First-principles data

## trigonal CaMg5As4 [No. 164], +2% (0001) biaxial strain, out-of-plane dimension fixed
PBEsol results
average electron effective mass: 0.35 m_e

## Al3GaNPAs2 [Cm]
MGGAC results
average electron effective mass: 0.26 m_e

## tetragonal Ag2BaNb2O7 [No. 139]
PBEsol results
average electron effective mass: 0.48 m_e

## trigonal NaLiSnF6 [No. 149]
r2SCAN results
average electron effective mass: 0.75 m_e

## monoclinic K2PbSnGeTe4 [No. 8]
PBEsol results
average electron effective mass: 0.29 m_e

## CaIrO3-type MgGeO3, (001) biaxial strain, ε = +0.5%
optB88-vdW results
average electron effective mass: 0.28 m_e

## AgAlS2 [Pna21], +1.5% uniaxial strain along [001]
r2SCAN results
average electron effective mass: 0.24 m_e

## GeAsSe [Pnna], +0.75% biaxial strain in the (001) plane
rev-vdW-DF2 results
average electron effective mass: 0.31 m_e

## tetragonal ordered AlP0.5Sb0.5 [No. 122], uniaxially strained by -0.8% along [100]
GLLB-SC results
remark: doubtful
average electron effective mass: 0.37 m_e

## ScSiO [R-3m], on the lattice of YSiO
HSE06 results
average electron effective mass: 0.68 m_e

## C14H26NiO6 [P-1]
r2SCAN+rVV10 results
remark: doubtful
average electron effective mass: 5.63 m_e

## monoclinic BeCuGaSe3 [No. 9]
r2SCAN results
average electron effective mass: 0.16 m_e

## tetragonal ordered Ba0.5Sr0.5ZrO3 [No. 123]
r2SCAN results
average electron effective mass: 0.51 m_e

## monoclinic BiAs2ScSe2Te4 [No. 6]
r2SCAN+rVV10 results
average electron effective mass: 0.30 m_e

## orthorhombic ZnGeN2 [No. 33], ε = +2% along [001], all other strain components zero
mBJ results
average electron effective mass: 0.24 m_e

## Pb3ZrHf2O9 [Cm]
PBEsol results
remark: doubtful
average electron effective mass: 0.34 m_e

## 21R-SiC, under 6 GPa
GFN1-xTB (tight binding) results
average electron effective mass: 0.58 m_e
expt.: SiC (α, P63mc) at ambient pressure: electron mass 0.6 m_e (averaged effective mass)

## GeSiCSn [I212121]
r2SCAN results
average electron effective mass: 0.36 m_e

## Mg4Hg4S7Se [P3m1]
HSE06 results
average electron effective mass: 0.16 m_e

## tetragonal ordered GaP0.2As0.4Sb0.4 [No. 119]
M11-L results
average electron effective mass: 0.05 m_e

## C2H5N3O3 [Cc], at 3 GPa
HISS results
average electron effective mass: 1.95 m_e

## YHfNO2 [I212121], at 20 GPa
HSE06 results
average electron effective mass: 0.52 m_e

## rhombohedral KInSe2 [No. 166]
PBEsol+D3(BJ) results
average electron effective mass: 0.14 m_e

## orthorhombic Si2CN4 [No. 41], uniaxially strained by -1% along [010]
r2SCAN results
average electron effective mass: 1.02 m_e